Computed values

CSi [No. 44], (010) in-plane biaxial strain of +2.25%; PBE0; calculated VBM–CBM gap 1.93 eV; vs measured: unstrained CSi (6H, P63mc): band gap 3.0 eV (indirect)
In3Al4P4As3 [R3m]; HSE12; calculated VBM–CBM gap 1.55 eV
Al2In3P4Sb [No. 44], at the lattice parameters of In3Al2P4As; DSH+SOC; calculated VBM–CBM gap 1.28 eV
KNaO4Se [No. 82]; HSE06; calculated VBM–CBM gap 5.85 eV
O3Ti5Zr [No. 157]; AM05; calculated VBM–CBM gap 0.00 eV
KLiO6Ta2 [No. 225]; DD-RSH-CAM; calculated VBM–CBM gap 4.59 eV
Mg2SeS [P4/mmm], 3 + 3 superlattice; DD-RSH-CAM; calculated VBM–CBM gap 3.35 eV
Al2CuW [No. 123]; WC; calculated VBM–CBM gap 0.00 eV